Computed values

With PBEsol+DMFT, we obtain for FeN₄(1 1 0) surface [P1̄, No. 2] (t_film = 3.6 Å) a calculated band gap of 0.0 eV. With HSE06, we obtain for orthorhombic NiO₃Y(1 0 0) surface (t_film = 8.2 Å) (remark: doubtful: it includes the strain energy of another functional's geometry) a specific surface energy of 1.1 J m-2. Calculations on Na₂O₂Sr(112̄0) surface [P3̄m1, No. 164] (t_film = 5.6 Å) with r2SCAN yield a specific surface energy of 1.0 J m-2. Calculations on Au substituting for Se (site 2 of 2) in SeO2 [Pmc21] (1 in 8) with TASK yield a cell spin magnetic moment of 1.001 μB and a largest single-site spin moment (m_max) of 0.348 μB. With PET-MAD-S 1.6 (machine-learned potential), we obtain for AlGaMgS₂Se₂ [C2, No. 5] a K0 of 41 GPa. Calculations on Hf₃Rh₂Ta(1 1 0) surface [P4/mmm, No. 123] (t_film = 4.6 Å) with optB88-vdW (remark: doubtful: it includes the strain energy of another functional's geometry) yield a specific surface energy of 2.0 J m-2. Calculations on AgFO(0 1 0) surface [C2/m, No. 12] (t_film = 7.2 Å) with r2SCAN (remark: doubtful: the cell's symmetry or starting geometry may have kept it from a lower structure) yield a DOS within ~0.2 eV of EF of 0.706 states/eV per atom. Calculations on Sb(In)⁰ (next to 3 P and 1 Sb) in AlIn₅P₄Sb₂ [Pmm2, No. 25] (24-atom simulation cell) with SOGGA yield a calculated gap between the highest occupied and lowest unoccupied levels of 0.000 eV.